Computed values

| formula | symmetry | functional | remark | ΔHf [eV atom⁻¹] | experimental value |
|---|---|---|---|---|---|
| cubic lead(II) pyrovanadate | Fd3̄m | r²SCAN | doubtful: it includes the strain energy of another functional's geometry | -2.01 | Pb2V2O7 (P21/c): formation enthalpy = -2133 kJ/mol (298 K) |
| trigonal MgO₂Zn | P3m1 | revPBE | - | -1.90 | - |
| hexagonal B₅InN₆ | P6̄2m | PET-OMat-S+D3(BJ) (machine-learned potential) | - | -0.77 | - |
| monoclinic HfNi₂PtSi₄ | Pm | PET-OMat-S (machine-learned potential) | - | -0.47 | - |
| cubic N₄Sc₃Ti | Pm3̄m | r²SCAN | - | -2.11 | - |
| monoclinic PtS₄V | P2/m | LAK | doubtful: it includes the strain energy of another functional's geometry | -0.65 | - |
| In3GaTe4 | I422 | vdW-DF | - | -0.35 | - |
| TiCoMoAl | F-43m | PET-OMat-S (machine-learned potential) | - | -0.02 | - |